Simulation summary

[r2SCAN+rVV10] YIr2Si2 (space group P4/nmm): density = 10.68 g/cm³, energy above competing phases = 33 meV/atom, states at Fermi level = 0.42 per eV per atom
[r2SCAN] PtIn4 (space group No. 123): density = 8.74 g/cm³, cohesive energy = 3.38 eV/atom, states at Fermi level = 0.43 per eV per atom